DFT results

[PBEsol ΔSCF on r2SCAN+rVV10 geometries] pristine Ir(111), surface Ir atom (bonded to 9 Ir, and to O of the adsorbate; 0.1 Å above the adsorbate-free surface's top heavy atom) beside intact adsorbed AlMe2(OiPr), θ = 0.98 nm⁻² (remark: its lab check passed, but had no case like this; partly dissociated, with a bond stretched by over 18%): Ir 4f7/2 binding energy (referenced to the Fermi level, calibrated to one measured line) = 60.73 eV, Ir 4f7/2 binding energy shift relative to the substrate peak = -0.08 eV